DFT results

gaseous Ru(CO)3(PH3)⁻ (doublet, anion of: tricarbonyl(phosphine)ruthenium) was studied in ωB97X-D3(BJ), where its E$_{ZPE}$ equals 1.391 eV.